DFT results

Within LDA, a vanadium-for-Sn substitution (site 1 of 3) in monoclinic Sn3Ge2SiN8 (Pm, no. 6) (V doping level: 11.1%) (remark: doubtful: the moment doesn't fit the electron count, so bands are partly filled on this k-mesh) is found to have a total magnetic moment per cell of 0.889 μ_B and a highest spin moment of any atom of 0.878 μ_B.
Within PBE, Mn substituting for Fe in B2 FeRh (Pm-3m) (6.25% Mn) is found to have a total magnetic moment per cell of 69.06 μ_B and a highest spin moment of any atom of 3.747 μ_B.
An Al-for-Zn substitution (site 5 of 5) in trigonal HgZn5S3Se3 (P3m1, no. 156) (Al doping level: 20%) was studied in PBE (remark: doubtful), where its total magnetic moment per cell equals 0.016 μ_B and its highest spin moment of any atom equals 0.002 μ_B.
Within PBEsol, a neutral F vacancy (site 2 of 2) in ferruccite (NaBF4) (Cmcm) (36-atom cell) is found to have a total magnetic moment per cell of 1 μ_B and a highest spin moment of any atom of 0.132 μ_B.
Within PBE, neutral Ti on the Mn site in rhombohedral MnNiTi2O6 (R3, no. 146) (40-site supercell) (remark: doubtful: the moment doesn't fit the electron count, so bands are partly filled on this k-mesh) is found to have a total magnetic moment per cell of 12.19 μ_B and a highest spin moment of any atom of 3.851 μ_B.
Pb substituting for Ga in a sheet of GaSe (under +2% of biaxial strain in its plane, 1 in 18) was studied in PBE (remark: doubtful), where its total magnetic moment per cell equals 0.500 μ_B and its highest spin moment of any atom equals 0.078 μ_B.
Within PBEsol+D3(BJ), a neutral Br interstitial in Sr2H2ClBr (P4mm) (24-atom cell) is found to have a total magnetic moment per cell of 1 μ_B and a highest spin moment of any atom of 0.209 μ_B.
Within LDA, a Sb-for-Cd substitution in cadmium metagermanate ilmenite (Sb doping level: 25%) (remark: doubtful: the moment doesn't fit the electron count, so bands are partly filled on this k-mesh) is found to have a total magnetic moment per cell of 0.501 μ_B and a highest spin moment of any atom of 0.057 μ_B.
The neutral I vacancy in orthorhombic Cs3BrI2 (Cmmm, no. 65) (24-site supercell) was studied in PBE+D3(BJ) (remark: doubtful), where its total magnetic moment per cell equals 0.111 μ_B and its highest spin moment of any atom equals 0.027 μ_B.
A Zn-for-Au substitution in P-gold monobromide (1/16 substitution) was studied in LDA (remark: doubtful), where its total magnetic moment per cell equals 0.001 μ_B and its highest spin moment of any atom equals 0.000 μ_B.
Within LDA, a vanadium-for-Zr substitution (site 2 of 4) in monoclinic Zr4PtPd3Si4 (Pm, no. 6) (1/8 substitution) (remark: doubtful: the moment doesn't fit the electron count, so bands are partly filled on this k-mesh) is found to have a total magnetic moment per cell of 0.724 μ_B and a highest spin moment of any atom of 0.858 μ_B.
A Co-for-Mg substitution in calcite-type magnesium carbonate (1/8 substitution) was studied in PBE, where its total magnetic moment per cell equals 3 μ_B and its highest spin moment of any atom equals 2.619 μ_B.
A N-for-O substitution in rhombohedral InGaO3 (R-3, no. 148) (1/24 substitution) was studied in r²SCAN+D4, where its total magnetic moment per cell equals 1 μ_B and its highest spin moment of any atom equals 0.620 μ_B.
P substituting for Te (next to 3 Mo) in WMoTe4 (P-6m2) (1 in 16) was studied in rVV10 (remark: doubtful: the moment doesn't fit the electron count, so bands are partly filled on this k-mesh), where its total magnetic moment per cell equals 0.580 μ_B and its highest spin moment of any atom equals 0.077 μ_B.
Pb substituting for Na in Cs2Na2PBr (P4mm) (25% Pb) was studied in AM05, where its total magnetic moment per cell equals 1 μ_B and its highest spin moment of any atom equals 0.320 μ_B.
An In-for-W substitution in trigonal WMoSe3Te (P3m1, no. 156) (1/4 substitution) was studied in r²SCAN+rVV10 (remark: doubtful), where its total magnetic moment per cell equals 0.124 μ_B and its highest spin moment of any atom equals 0.033 μ_B.
Within LDA, W substituting for Nb in YNbO4 (P2/c) (1 in 4) is found to have a total magnetic moment per cell of 1 μ_B and a highest spin moment of any atom of 0.667 μ_B.
A Mn-for-Ir substitution in cubic iridium monosilicide (P2_13, no. 198) (1/16 substitution) was studied in SCAN (remark: doubtful: the cell isn't fully relaxed), where its total magnetic moment per cell equals 1.778 μ_B and its highest spin moment of any atom equals 1.888 μ_B.
A Pb-for-Ga substitution in rhombohedral GaAl3O6 (R3, no. 146) (1/4 substitution) was studied in PBEsol, where its total magnetic moment per cell equals 0.978 μ_B and its highest spin moment of any atom equals 0.265 μ_B.
The neutral Si vacancy (site 10 of 13) in rhombohedral GeSi13 (R3m, no. 160) (42-site supercell) was studied in WC (remark: doubtful), where its total magnetic moment per cell equals 0.111 μ_B and its highest spin moment of any atom equals 0.028 μ_B.
Within PBEsol, a Cu-for-Ni substitution in hexagonal cesium nickel trichloride (P6_3/mmc, no. 194) (Cu doping level: 16.7%) is found to have a total magnetic moment per cell of 10.99 μ_B and a highest spin moment of any atom of 1.426 μ_B.
Within PBEsol, an In-for-Sn substitution in a sheet of SnSb2Te4 (1/4 substitution) (remark: doubtful) is found to have a total magnetic moment per cell of 0.252 μ_B and a highest spin moment of any atom of 0.036 μ_B.
Within r2SCAN, the neutral Ag vacancy in laffittite (AgHgAsS3) (36-site supercell) is found to have a total magnetic moment per cell of 1 μ_B and a highest spin moment of any atom of 0.195 μ_B.
A F-for-O substitution (next to 3 Ca and 3 Sr) in trigonal Sr2CaO3 (P-3m1, no. 164) (biaxial ε_∥ = -2.4% in (0001) ({111} in cubic indices), 1/12 substitution) was studied in PBE (remark: doubtful), where its total magnetic moment per cell equals 0.433 μ_B and its highest spin moment of any atom equals 0.020 μ_B.